First-principles data

## cluster of 6 Al atoms on a WS2 monolayer, prior to any reaction with the substrate
DFT (PBEsol) results
remark: the same calculation in r2SCAN+rVV10 missed its lab check; a larger cell may hold a lower, longer shape
energy of the heaped or upright form less the flat-lying form: -1.07 eV

## As_Si defect at a site 2.1 Å beneath the Ru/Si-terminated (110) surface of CsCl-structured RuSi
rev-vdW-DF2 results
remark: this method missed its lab check on pure metals
ΔE_sub (As from AsH3(g) − 3/2 H2(g), Si to Si(s)): 0.59 eV
E_segr from a like site at 4.2 Å depth to this site (negative if exothermic): 0.02 eV

## orthorhombic PtSi (Pnma), r2SCAN structure, axes b < a < c
HSE06 hybrid DFT results
remark: the lattice has imaginary phonons at 295 K in one or more functionals
specific Sharvin conductance, (111) plane: 0.455 ×10¹⁵ S/m²

## SiF(CH3)2_ads on iridium (111)
rev-vdW-DF2 results
closest Si(ads)–Ir(surf) contact: 2.40 Å
intra-adsorbate C–Si bond length: 1.88 Å
intra-adsorbate Si–F bond length: 1.64 Å

## the Σ3 (552)/(112)[1-10] asymmetric tilt grain boundary in CsCl-type IrAl
PBEsol+SOC + Landauer transport results
remark: the same calculation in r2SCAN missed its lab check on pure metals' clean boundaries; may not be converged
specific resistance: 7.03 fΩ m²
mean electron reflection probability: 68.3 %
areal Landauer conductance: 0.09728 ×10¹⁵ S/m²

## p(2×1)-O/Mo(110) (0.5 ML, threefold hollow), surface O atom (bonded to 3 Mo, and to Ta of the adsorbate; 0.4 Å above the adsorbate-free surface's top heavy atom; one of 2 alike) beside reacted Ta(NMe2)5 (split into C8H24N4Ta (on Mo and O) and C2H6N (on Mo)), coverage = 0.89/nm2
r²SCAN+rVV10 results
remark: other products may be lower
shortest O–Mo bond length: 2.08 Å
maximum bond distance r_max(O–Mo): 2.30 Å
O–Ta bond length to the adsorbate: 2.18 Å

## Si(111) with one H bonded to every outermost Si atom, etch step (*Si)GeBr3 + HF(g) → *SiH + GeBr3F(g) (HF breaking the last Ge-Si back bond), periodic surface cell, 1.15 nm² in area
HSE06-D3(BJ)//r²SCAN+rVV10 with a CCSD(T) cluster correction results
remark: r2SCAN+rVV10 missed its lab check on barriers; a lower path may exist
E(TS) − E(adsorbed state): 2.79 eV
transition-state energy relative to the separated reactants: 2.59 eV
transition-state energy relative to the adsorbed products: 2.43 eV

## gas-phase dissociative electron attachment e⁻ + RuCp(SiH3)(CO)2 → Ru(SiH3)(CO)2⁻ + Cp
B2GP-PLYP-D3(BJ)//ωB97X-D3(BJ) results
remark: not checked against measurements
thermodynamic threshold (T = 0 K): 2.54 eV

## OH/4H-SiC(0001) (1 ML, Si on-top sites), band of the rock of CH3 bonded to Si (mixed with the antisymmetric Si-C stretch of CH3 bonded to Si; the 2nd highest in wavenumber of 3 such; 2 modes per cell) at the reacting site after the step O-H* + SiMe3(NMe2) → O-SiMe3* + HNMe2, computational cell 1.0 nm² in area
DFT (PBEsol) results
remark: not checked against measurements; an idealized termination; the product may have lower forms
integrated IR absorption intensity per cell, polarised along the surface normal: 1.3 km/mol

## an isolated pair of neutral Re and Pt atoms, lowest electronic state found, classical scattering by the repulsive part of the potential, by centre-of-mass energy
scalar-relativistic ωB97M-V results
remark: not checked against measurements
momentum-transfer cross section at 100 eV: 5.30 Å²
momentum-transfer cross section at 300 eV: 3.63 Å²
momentum-transfer cross section at 1000 eV: 2.21 Å²
momentum-transfer cross section at 3000 eV: 1.31 Å²

## the aqueous cleavage of the Ti-N bond of Ti(OH)3-NHTi(OH)3 (a cluster model of the oxidised surface of a nitride of Ti) by Cl⁻, 3 further explicit waters, etchant at 1 mol/L, a path on which the metal first binds the new group
ωB97M-V/SMD//B3LYP-D4 results
remark: this method missed its lab check; includes the metal's uptake of water; the metal may hold too few waters; forms with a further bridge, which can be much lower, were left out
electronic energy of the reactant complex relative to the isolated reactants: -91.1 kJ/mol
electronic energy of the first saddle point (Ti–Cl bond formation) measured from the separated reactants: -11.3 kJ/mol
electronic energy of the first intermediate (bond intact, new non-water ligand on the metal) relative to the separated reactants: -24.9 kJ/mol
ΔE_elec of transition state TS2 (2-fold H transfer) vs. separated reactants: 60.8 kJ/mol
electronic energy, with respect to the isolated reactants, of the second intermediate with the bond unbroken and a new group other than H2O bound to the metal centre: -83.4 kJ/mol
electronic energy ΔE of the third TS (rupture of the Ti–N bond) measured from the isolated reactants: -63.3 kJ/mol

## a 2-atom Ta cluster on bare monoclinic HfO2(-111)
r²SCAN+rVV10 results
remark: this method missed its lab check; reactions weren't searched for, so a lower one may exist
energy difference E(surface bonds broken) − E(lowest intact form): -0.41 eV